Simulation summary

Task: estimate the r2SCAN result for MgZnSn (space group F-43m, #216).
Answer: resistivity at 300 K 14.6 μΩ cm

Q: What does PBEsol give for Ta4GeC2P (space group P-6m2)?
A: The resistivity at 300 K is 20.9 μΩ cm.